First-principles data

Compound & Symmetry & Method & Calculated band gap [eV] \\
\hline
La2IrCu intermetallic & No. 123 & r2SCAN & 0.00 \\
C12H8CuN2O4 & No. 9 & HSE06 & 4.00 \\
Tl2MnCl3F & Immm & r²SCAN+U+rVV10 & 2.89 \\
cesium rubidium selenide CsRbSe & No. 62 & HSE06 & 2.95 \\
lanthanum iron aluminum sulfide La3FeAlS7 & No. 173 & HSE06 & 2.64 \\
ScSbTe3 & Pnma & HSE06 & 1.15 \\
Cs4B9S9 & P-1 & HSE06 & 4.12 \\
Mn2 O24 P6 Ti1 V3 & No. 1 & r²SCAN+U & 0.46 \\